At the DFT-PBEsol level, Bi substituting for Mg in KMgScN2 [P-4m2] (1 in 8) shows an average distance from the dopant site to its 4 nearest neighbors of 2.315 Å and a volumetric strain based on volume per atom of 6.089 %. At the MACE-MPA-0+D3(BJ) (machine-learned potential) level, the (010) surface of Mg2Be4P3N [Cm] (7.0 Å film) shows a γ_surf of 1.11 J m-2. At the DFT-PBEsol level, a (110)-oriented surface of tetragonal ScInN2 [No. 123] (film thickness 9.1 Å) shows a mean nearest-neighbor separation of 2.211 Å, a slab thickness between the outermost nuclei of 6.929 Å and a shortest interatomic distance of 2.140 Å. According to DFT-PBEsol, monoclinic Zr2Ti2NbN5 [No. 12] has a lattice parameter a of 10.28 Å, a b-axis lattice constant of 3.102 Å, a cell length c of 7.627 Å, a theoretical density of 6.934 g cm⁻³, a mean nearest-neighbor separation of 2.138 Å and a conventional unit cell angle β of 119.7 degrees. According to LDA+U, an ultrathin sheet of orthorhombic VOCl [No. 59] (2-layer) has a conduction band minimum below the vacuum level of 5.21 eV. At the r²SCAN+rVV10 level, an ultrathin sheet of monoclinic TaMoSe4 [No. 8] (5-layer) shows a mean nearest-neighbor separation of 2.552 Å, a z_max − z_min of the atomic positions of 29.06 Å and an average layer-to-layer distance of 6.431 Å. At the DFT-PBEsol level, a (010)-oriented surface of MnP-type PtSi (film thickness 7.2 Å) shows a mean nearest-neighbor separation of 2.377 Å, a slab thickness between the outermost nuclei of 5.384 Å and a shortest interatomic distance of 2.349 Å. According to CHGNet 0.3.0 (machine-learned potential), a (010)-oriented surface of orthorhombic MgZn2SeTe2 [No. 44] (film thickness 6.4 Å) has a γ_surf of 0.19 J m-2. According to DFT-PBE, a (110)-oriented surface of tetragonal HfZrCrN3 [No. 107] (film thickness 4.5 Å) has a γ_surf of 1.26 J m-2. At the DFT-PBE level, a (110)-oriented surface of beta-GaN (film thickness 8.1 Å) (remark: doubtful: it includes the strain energy of another functional's geometry) shows a γ_surf of 1.89 J m-2. According to DFT (LDA), a (11-20)-oriented surface of hexagonal MgZnO2 [No. 187] (film thickness 3.5 Å) (remark: doubtful: it includes the strain energy of another functional's geometry) has a γ_surf of 1.47 J m-2. According to DFT-PBE, a (100)-oriented surface of orthorhombic BaHfTe3 [No. 62] (film thickness 8.0 Å) (remark: doubtful: it includes the strain energy of another functional's geometry) has a γ_surf of 0.34 J m-2. At the DFT-HSE06 level, a (010)-oriented surface of orthorhombic In3P2Sb [No. 44] (film thickness 12.9 Å) shows a theoretical Eg of 1.12 eV. At the DFT-PBEsol level, a neutral Al-on-Ru antisite in RuAl2 [I4/mmm] (27-atom cell) (remark: doubtful) shows a total magnetization of the cell of 0.003 Bohr magnetons and a max. atomic spin moment ms of 0.001 Bohr magnetons. According to DFT (LDA), monoclinic Cs3KAg2SbBi [No. 6] (remark: doubtful: it includes the strain energy of another functional's geometry) has an enthalpy of formation of -0.33 eV atom⁻¹. At the DFT (LDA) level, a Se_{S} center in rhombohedral MnS [No. 166] (site fraction 1/14) shows a theoretical widest DOS gap near the Fermi level EF of 0.521 eV and a theoretical highest occupied to lowest unoccupied eigenvalue gap of 0.521 eV. At the DFT-PBE level, tetragonal Fe2CoNi [No. 123] shows a volume of 11.5 Å3/atom. According to DFT (LDA), a (101)-oriented surface of L10 CoPt [No. 123] (film thickness 10.9 Å) has a density of states N(E) averaged over approximately EF ± 0.2 eV of 1.264 states/eV per atom, a spin polarization ratio near the Fermi energy of -66.92 % and a max. atomic spin moment ms of 1.989 Bohr magnetons. According to DFT-HSE06, cubic CaTe2 [No. 205] has a theoretical widest DOS gap near the Fermi level EF of 2.684 eV and a theoretical highest occupied to lowest unoccupied eigenvalue gap of 2.684 eV. At the DFT (LDA) level, CdZnTeSe [R3m] shows a lattice parameter a of 4.236 Å, a cell length c of 20.96 Å, a theoretical density of 5.881 g cm⁻³, a mean nearest-neighbor separation of 2.556 Å, a mean bond length at the Te site for 4-fold coordination of 2.682 Å and a mean bond length at the Se site for 4-fold coordination of 2.541 Å. At the RPBE level, Sb substituting for W in a sheet of WTe2 (1 in 12) shows a max. atomic spin moment ms of 0.110 Bohr magnetons. According to PBE+U, a Nb_{Mo} center in tetragonal WMoO6 [No. 99] (site fraction 1/4) (remark: doubtful) has a total magnetization of the cell of 0.033 Bohr magnetons and a max. atomic spin moment ms of 0.003 Bohr magnetons. According to DFT-PBE, a (11-20)-oriented surface of rhombohedral YZnPO [No. 166] (film thickness 9.6 Å) has a conduction band minimum below the vacuum level of 2.61 eV. According to DFT-PBEsol, a (001)-oriented surface of scheelite-type NaO4I [No. 88] (film thickness 8.8 Å) has a conduction band minimum below the vacuum level of 6.07 eV. At the DFT-PBE level, Nb substituting for Zr in monoclinic ZrO2 [P21/c] (25% Nb) (remark: doubtful) shows a max. atomic spin moment ms of 0.394 Bohr magnetons. At the DFT-r2SCAN level, a neutral Va_{Sb} center in orthorhombic NiSb2 [No. 58] (24-site supercell) shows a mean radial displacement of the defect's first coordination shell (positive outward) of 0.077 Å and a maximum host-atom displacement of 0.187 Å. At the rev-vdW-DF2 level, ScInAl2N4 [R-3m] shows a me* of 0.46 m0. According to DFT-PBEsol, a (100)-oriented surface of Cu2Sb-type MnAlGe (film thickness 9.6 Å) has a γ_surf of 1.63 J m-2. At the DFT-PBE level, Tl3NbSe4 [I-43m] shows a theoretical Eg of 2.11 eV. According to DFT-PBE, ReNi2In [Fm-3m] has a density of states N(E) averaged over approximately EF ± 0.4 eV of 1.131 states/eV per atom, a spin polarization ratio near the Fermi energy of 6.51 % and a max. atomic spin moment ms of 1.085 Bohr magnetons. At the DFT-PBE level, a (001)-oriented surface of C49-TiSi2 (film thickness 10.6 Å) shows a work function of 4.42 eV. Measurements on TiSi2 (Fddd) find a work function of 3.95 eV. At the DFT-PBEsol level, the (10-10) surface of BaCP2 [R-3m] (7.5 Å film) shows a conduction band minimum below the vacuum level of 3.43 eV.